DFT results

1. Cr<sub>3</sub>WNb<sub>4</sub>N<sub>4</sub> (space group #38), neutral missing Nb atom (site 2 of 3), 24-atom supercell, referenced to the pure elements: MACE-MPA-0 (machine-learned potential) defect formation enthalpy ΔH<sub>f</sub> 2.5 eV
2. AgC4NH3I (space group P-1), neutral I vacancy, 60-atom cell, from the pure elements: MACE-MPA-0+D3(BJ) (machine-learned potential) defect formation enthalpy ΔH<sub>f</sub> 1.9 eV
3. Mo<sub>6</sub>NbTa<sub>5</sub> (space group #71), neutral interstitial B, 24-atom supercell, referenced to the pure elements: GGA-PBEsol defect formation enthalpy ΔH<sub>f</sub> 1.4 eV
4. Ga<sub>4</sub>Ni<sub>3</sub>CoY<sub>2</sub> (space group #115), neutral missing Ga atom (site 1 of 3), 30-atom supercell, referenced to the pure elements: BEEF-vdW (remark: doubtful: it includes the strain energy of another functional's geometry) defect formation enthalpy ΔH<sub>f</sub> 1.0 eV
5. Ca2MnSnSe4 (space group P2/m), neutral Mn vacancy, 32-atom cell, from the pure elements: r2SCAN+rVV10 defect formation enthalpy ΔH<sub>f</sub> 2.2 eV
6. SnAgBaNaS<sub>4</sub> (space group #82), neutral missing Sn atom, 32-atom supercell, referenced to the pure elements: GGA-PBEsol defect formation enthalpy ΔH<sub>f</sub> 4.9 eV
7. CuTa<sub>3</sub> (space group #223), neutral missing Cu atom, supercell size: 32 atoms, chemical potential limit: Ta-rich: r2SCAN+SOC defect formation enthalpy ΔH<sub>f</sub> 3.5 eV
8. CuAu<sub>3</sub>Ba<sub>2</sub> (space group #69), neutral missing Au atom (site 1 of 2), 36-atom supercell, referenced to the pure elements: PET-OMAD-S (machine-learned potential) defect formation enthalpy ΔH<sub>f</sub> 1.1 eV
9. Mn<sub>6</sub>BGe<sub>2</sub> (space group #189), neutral missing Mn atom (14-fold site), 27-atom supercell, referenced to the pure elements: GGA-PBEsol (remark: doubtful) defect formation enthalpy ΔH<sub>f</sub> 2.0 eV
10. KFeSSe (space group P2), neutral K vacancy (site 1 of 2), 48-atom cell, from the pure elements: MACE-MPA-0 (machine-learned potential) defect formation enthalpy ΔH<sub>f</sub> 2.1 eV
11. wurtzite InN (space group P63mc), neutral N vacancy, 36-atom cell, In-rich: DFT-LDA (remark: doubtful: it includes the strain energy of another functional's geometry) defect formation enthalpy ΔH<sub>f</sub> 1.6 eV
12. Pt<sub>3</sub>Cs<sub>2</sub>Te<sub>4</sub> (space group #69), neutral interstitial O, 36-atom supercell, referenced to the pure elements: r²SCAN defect formation enthalpy ΔH<sub>f</sub> -0.3 eV